compound, space group, case, theory, atomic volume [Å³ per atom]
Mo6Co, R-3m, at 1.5 GPa, EAM (force field), 15.2
NiAg5In4, C2/m, -, r2SCAN+rVV10, 20.2